Calculated properties

We ran r²SCAN+rVV10 shifted to the HSE06 gap on RbNaPu2Cl8 (rubidium sodium plutonium chloride) (P2/m) and found that its photon energy at which the direct absorption coefficient reaches 1 μm⁻¹ is 4.40 eV, its calculated absorption onset relative to the band gap is 0.76 eV, its photon energy at which the direct absorption coefficient reaches 10 μm⁻¹ is 6.12 eV, its α at 589 nm (direct transitions only) is 0.00 per μm and its maximum theoretical PV efficiency for a 0.5-micrometer-thick absorber (direct absorption only) is 0.0 %.

We ran r²SCAN+rVV10 on BaCuSb (I41md) and found that its pressure coefficient of the band gap dE_g/dP is 21.1 meV/GPa, its calculated band gap volume deformation potential is -1.07 eV, its calculated direct-gap volume deformation potential aV is -1.14 eV and its bulk modulus of elasticity is 50.9 GPa.

We ran r2SCAN on Ba2Pd6AgGe (barium palladium silver germanide) (C2/m) and found that its ρλ product along the least favorable axis is 34.8 ×10⁻¹⁶ Ω m².

When Mg14ZrAl intermetallic (Amm2) is calculated with r2SCAN, the unscreened free-electron (Drude) plasma energy is 4.03 eV, the minimum unscreened ħω_p over polarizations is 3.45 eV, the lowest plasmon energy ħω_pl is 11.62 eV, the localized surface plasmon resonance quality factor −ε1/ε2 at 633 nm is 1.2, the percentage of solar radiation absorbed by an opaque slab is 21 % and the VLT (10 nm film) is 20 %.

We ran r2SCAN on HfZrZn17 (R3m) and found that its NN Zn–Zn separation is 2.45 Å, its Hf–Zn nearest-neighbor distance is 2.96 Å and its Zr–Zn nearest-neighbor distance is 2.98 Å.

When Ba2Cu3O5 (barium copper oxide) (Immm) is calculated with r2SCAN, the mean atomic volume is 14 Å³ per atom.

When HfTiMoZn intermetallic (P4mm) is calculated with r2SCAN (remark: metallic, and in good metals electrons carry most of the heat), the Wiedemann–Franz electronic thermal conductivity at room temperature is 22 W m-1 K-1, the Pugh ratio (K/G) is 3.14, the longitudinal wave velocity is 4.49 km/s, the transverse sound velocity is 2.12 km/s, the average acoustic velocity is 2.39 km/s, the Debye temperature (ΘD) is 277 K and the amorphous limit of the lattice thermal conductivity is 0.74 W m-1 K-1.

When LiMnPuO6 (lithium manganese plutonium oxide) (P-31c) is calculated with r²SCAN+U, the magnitude of the Mn spin magnetic moment with spin-orbit coupling is 2.55 Bohr magnetons, the magnitude of the Pu spin magnetic moment with spin-orbit coupling is 1.24 Bohr magnetons and the net spin moment μS from a spin-orbit calculation is 3.95 μB per formula unit.

When TaOI2 (C2/m) is calculated with r²SCAN+rVV10, the effective mass of electrons is 0.88 m₀.

When Chevrel-phase Mo6NaSe8 is calculated with r2SCAN, the ΔHf is -0.7 eV/atom.

We ran r²SCAN+rVV10 on ordered Rb2.5Na0.5Bi (P6_3/mmc) and found that its Na–Bi nearest-neighbor distance is 2.95 Å, its Rb–Na nearest-neighbor distance is 3.72 Å and its Rb–Bi nearest-neighbor distance is 3.73 Å.

We ran r²SCAN+U on Sr5Np5O19 (strontium neptunium oxide) (P1) and found that its 6d orbital population per Np atom (occupied states) is 1.6, its occupied Np 6d band center relative to the valence band maximum is -3.88 eV, its 5f orbital population per Np atom (occupied states) is 3.6, its occupied Np 5f band center relative to the valence band maximum is -1.82 eV, its 2p orbital population per O atom (occupied states) is 4.7 and its occupied O 2p band center relative to the valence band maximum is -2.80 eV.

When NiIr3Si2 (nickel iridium silicide) (P-4m2) is calculated with r2SCAN, the total DOS at the Fermi energy calculated with SOC is 0.54 per eV per atom and the atomisation energy per atom including spin-orbit effects is 6.02 eV/atom.

When RaCeAs2 (radium cerium arsenide) (R-3m) is calculated with r²SCAN with spin–orbit coupling, the energy separation between the VBM and the split-off band is 0.14 eV, the hole-band spin splitting is 0.00 meV, the valence-band linear Rashba/Dresselhaus spin-splitting coefficient is 0.00 eV Å, the spin-splitting energy ΔE (CB) is 0.00 meV and the spin-splitting parameter α of the conduction band is 0.00 eV Å.

We ran HSE06 on CsNaVCl6 (cesium sodium vanadium chloride) (C2) and found that its calculated E_gap is 2.5 eV.

We ran r²SCAN+rVV10 on Ag3SiTe4 (I-42m) and found that its mean Bader basin volume V_Bader of Ag is 24.7 Å^3, its mean Bader basin volume V_Bader of Si is 16.9 Å^3 and its mean Bader basin volume V_Bader of Te is 37.2 Å^3.